First-principles data

With r²SCAN, we obtain for a dilute S solute in τ-boride B₆Ni₂₁Ta₂ (remark: it replaces Ta; with a chemical potential of -1.81 eV for the replaced atom) a heat of solution ΔH_sol from the pure element of -0.30 eV.
With r²SCAN, we obtain for a dilute Al solute in tetragonal C₂OTi₆ (P4₂/mnm, no. 136) (remark: it replaces Ti; with a chemical potential of -0.11 eV for the replaced atom) a heat of solution ΔH_sol from the pure element of 1.41 eV.
With r²SCAN, we obtain for a dilute Ca solute in L12-ordered AgCu₃ (remark: it replaces Cu; with a chemical potential of 0.0 eV for the replaced atom) a heat of solution ΔH_sol from the pure element of 0.54 eV.
With r²SCAN, we obtain for a dilute As solute in A15 Cr₃Ge (remark: it replaces Ge; with a chemical potential of -0.03 eV for the replaced atom) a heat of solution ΔH_sol from the pure element of 0.12 eV.
With r²SCAN, we obtain for a dilute Zn solute in hexagonal Si₃Ti₅ (remark: it replaces Si; with a chemical potential of -2.13 eV for the replaced atom) a heat of solution ΔH_sol from the pure element of -0.30 eV.
Calculations on a dilute Bi solute in cubic AlN₄Ti₃ (Pm-3m, no. 221) with r²SCAN (remark: it replaces Al; with a chemical potential of -2.23 eV for the replaced atom) yield a heat of solution ΔH_sol from the pure element of 3.17 eV.
Calculations on a dilute Zr solute in L12 Ni₃Pt (Pm-3m, no. 221) with r²SCAN (remark: it replaces Ni; with a chemical potential of -0.05 eV for the replaced atom) yield a heat of solution ΔH_sol from the pure element of -1.54 eV.
With r²SCAN, we obtain for a dilute W solute in Hf5Ge3 (P63/mcm) (remark: it replaces Hf; with a chemical potential of -0.51 eV for the replaced atom) a heat of solution ΔH_sol from the pure element of 0.48 eV.
Calculations on a dilute Sb solute in Mn5Si3-type Si₃Zr₅ (P6₃/mcm, no. 193) with r²SCAN (remark: it replaces Si; with a chemical potential of -1.84 eV for the replaced atom) yield a heat of solution ΔH_sol from the pure element of -1.50 eV.
Calculations on a dilute Si solute in tetragonal Hf₄N₅Sc (I4/m, no. 87) with r²SCAN (remark: it replaces N; with a chemical potential of -3.46 eV for the replaced atom) yield a heat of solution ΔH_sol from the pure element of 2.62 eV.
Calculations on a dilute Al solute in 1T-VSe2 (P-3m1) with r2SCAN+rVV10 (remark: it replaces V; with a chemical potential of -2.55 eV for the replaced atom) yield a heat of solution ΔH_sol from the pure element of -1.89 eV.
Calculations on a dilute Pt solute in hexagonal RhTe₂Zr₆ (P-62m, no. 189) with r²SCAN (remark: it replaces Rh; with a chemical potential of -2.0 eV for the replaced atom) yield a heat of solution ΔH_sol from the pure element of -2.71 eV.
Calculations on a dilute Mn solute in beta-HgS with r2SCAN+rVV10 (remark: it replaces Hg; with a chemical potential of -0.4 eV for the replaced atom) yield a heat of solution ΔH_sol from the pure element of -2.08 eV.
With r2SCAN+rVV10, we obtain for a dilute Cu solute in mitrofanovite Pt₃Te₄ (R-3m, no. 166) (remark: it replaces Pt; with a chemical potential of -0.25 eV for the replaced atom) a heat of solution ΔH_sol from the pure element of 0.83 eV.
With r2SCAN+rVV10, we obtain for a dilute Al solute in tetragonal BiIn (P4/nmm, no. 129) (remark: it replaces In; with a chemical potential of -0.05 eV for the replaced atom) a heat of solution ΔH_sol from the pure element of 0.36 eV.
Calculations on a dilute Rh solute in hexagonal CCr₂Ga (P6₃/mmc, no. 194) with r²SCAN (remark: it replaces Ga; with a chemical potential of -0.42 eV for the replaced atom) yield a heat of solution ΔH_sol from the pure element of -0.14 eV.